Calculated properties

Crystal & Symmetry & Functional & Remark & Magnetic moment [μB per atom] \\
\hline
molybdenum trioxide & Cm, monoclinic & r²SCAN+rVV10 & - & 0.0 \\
Ge4Si2Sn & P-1, triclinic & r2SCAN & - & 0.0 \\
GeAt2 & P-3m1 & r²SCAN+rVV10 & - & 0.0 \\
Cu2In3Sn intermetallic & P-4m2, tetragonal & r2SCAN & - & 0.0 \\
lithium tin sulfide Li6Sn4S5 & C2/m, monoclinic & r²SCAN+rVV10 & - & 0.0 \\
calcium scandium oxide Ca4Sc2O5 & P-3m1, trigonal & r2SCAN & - & 0.1 \\
potassium sodium gold oxide KNaAu2O4 & C2/m, monoclinic & r2SCAN & - & 0.0 \\
AsCuNb2S2 & P-3m1, trigonal & r2SCAN & - & 0.0 \\
indium molybdenum telluride InMo3Te3 & P6_3/m, hexagonal & r²SCAN+rVV10 & - & 0.0 \\
B2O8SrTh2 & R-3m, rhombohedral & r²SCAN+rVV10 & - & 0.0 \\
Cd4S3Se & I-42m, tetragonal & r2SCAN & - & 0.0 \\
Ir2Si3Te & P2_1, monoclinic & HSEsol & - & 0.0 \\
As2CsCuPt9Si & Amm2, orthorhombic & r2SCAN & - & 0.0 \\
Al2CdP4Si & I-42m, tetragonal & r2SCAN & - & 0.0 \\
iron aluminum sulfide Fe5AlS8 & P3m1, trigonal & r2SCAN & - & 0.0 \\
TiNbTe3 & Cm & r²SCAN+rVV10 & the magnetic order is undecided & 0.2 \\
disilicon carbide & P4_32_12, tetragonal & r²SCANh & - & 0.0 \\
rubidium copper niobium telluride Rb2CuNbTe4 & Fddd, orthorhombic & r²SCAN+rVV10 & - & 0.0 \\
LuNi2Cu2Al intermetallic & Cmmm, orthorhombic & r2SCAN & - & 0.0 \\
Ba3Pd2 intermetallic & P-3m1, trigonal & r2SCAN & - & 0.0 \\
calcium indium selenide CaIn4Se7 & C2, monoclinic & r2SCAN & - & 0.0 \\
Ag2GeTe3 & Cmc21 & r²SCANh & - & 0.0 \\
gallium bismuth antimonide Ga4Bi3Sb & I-42m, tetragonal & r2SCAN & - & 0.0 \\
Zr3BeSiB4 & P-6 & r2SCAN & - & 0.0 \\